1. amorphous HfO2 with 6.7 OH per nm², HfCl4 adsorbed on a full inhibitor layer of pinacolborane (bound by HBpin + H* → BC6H12O2* + H2; 3.3 per nm²), less one molecule per cell,, 1.19 nm² cell, gas at 10 Pa: transition-state theory on ωB97M-V//r2SCAN+rVV10 (remark: not checked against measurements; it binds more strongly between the inhibitors; one patch of a glass that a learned potential made; with estimated vibrations) log10 of the equilibrium fractional coverage by the intact molecule at 250 °C, ignoring reactions -7.1
2. pristine (100) surface of TiN, H2O adsorbed on a full inhibitor layer of trimethoxy(propyl)silane (bound by Si(nPr)(OMe)3 → SiC5H13O2* + CH3O*; 1.7 per nm²), 1.78 nm² slab cell, gas phase at 10 Pa: transition-state theory on rev-vdW-DF2//r2SCAN+rVV10 (remark: r2SCAN+rVV10 missed its lab check on layers' densities and losses) log10 of the equilibrium fractional coverage by the intact molecule at 250 °C, ignoring reactions -7.5